First-principles data

[DFT (PBEsol)] AlSc2In3N6 [P3m1]: bulk elastic modulus = 201 GPa